OFR2 predicts that AgPd6PtS8 [P-4] has an energy of formation of -0.39 eV/atom.
DFT-r2SCAN gives W2Rb3O8 [C2/m] an energy of formation of -2.19 eV/atom.
r²SCAN+rVV10 gives Mg2Sb4SiBr8 [P3m1] an energy of formation of -0.94 eV/atom.
DFT-HSE06 gives Mn16ZnSr7F48 [P-31m] an energy of formation of -3.21 eV/atom.
r²SCANh predicts that SnNaRbGeO5 [P21/c] has an energy of formation of -1.78 eV/atom.
rev-vdW-DF2 predicts that RhSc2Te6 [P-31m] has an energy of formation of -0.70 eV/atom.
DFT-r2SCAN gives Mn10Si9BN20 [I-4] an energy of formation of -0.99 eV/atom.
DFT-r2SCAN gives Mg3C4H4I6 [P-3] an energy of formation of -0.69 eV/atom.
r²SCAN+U+rVV10 predicts that NiCaO3 [R-3] has an energy of formation of -1.73 eV/atom.
r²SCAN+rVV10 predicts that CdIn2SiP4 [I-42m] has an energy of formation of -0.31 eV/atom.
r²SCAN+rVV10 gives weberite-type TaLa3O7 an energy of formation of -3.69 eV/atom.
Measurements on GeS (Pnma) find a formation enthalpy of -69 kJ/mol (orthorhombic). r²SCAN+rVV10 predicts that α-germanium(II) sulfide has an energy of formation of -0.26 eV/atom.
DFT-PBEsol gives Ni8IrAl8Si2 [R-3m] an energy of formation of -0.65 eV/atom.
DFT-r2SCAN gives Pt4Zr3As4 [P-43m] an energy of formation of -0.92 eV/atom.
DFT-r2SCAN gives Zn3BN3 [P63/mmc] an energy of formation of -0.34 eV/atom.
DFT-r2SCAN gives Ni16Y2Ca8GeSi3 [P21/c] an energy of formation of -0.34 eV/atom.
DFT-r2SCAN predicts that Sc15Fe7MgAcS32 [R3m] has an energy of formation of -1.73 eV/atom.
DFT-r2SCAN gives L12-ordered CuPt3 an energy of formation of -0.14 eV/atom.
r²SCAN+rVV10 gives HfS3 (hafnium trisulphide) [P21/m] (ISPIN = 1) an energy of formation of -1.39 eV/atom.
Experiment gives MgSO4 (orthorhombic) a formation enthalpy of -1284.9 kJ/mol (298 K). DFT-r2SCAN predicts that MgSO4 (anhydrous magnesium sulfate) [R-3c] has an energy of formation of -2.10 eV/atom.
r²SCANh predicts that LiB3N [P-3m1] has an energy of formation of -0.45 eV/atom.
When MgS (Fm-3m) is measured, the formation enthalpy is -346 kJ/mol, or -1.793 eV/atom (298.15 K). DFT-r2SCAN predicts that B4 magnesium monosulfide has an energy of formation of -1.65 eV/atom.
DFT-r2SCAN predicts that MoMg3O6 [R-3] has an energy of formation of -2.62 eV/atom.
DFT-r2SCAN gives TaZn2Ga [I4/mmm] an energy of formation of -0.02 eV/atom.